Computed values

Q: What does GGA-PBEsol give for Sc3TcAl3Ge2 (P-62m)?
A: The logarithmic average phonon frequency ω_log is 18.9 meV and the twice the first moment of the Eliashberg function α²F(ω) is 179 meV².